With PBE, we obtain for Nb₅Ni₄Si₄ (I4/m, No. 87) a lattice constant a of 10.15 Å and a unit-cell edge length c of 3.566 Å.